Calculated properties

## half-Heusler ThNiSn
r2SCAN results
remark: without LO-TO splitting
maximum zone-center phonon frequency (no LO-TO splitting): 153 cm^-1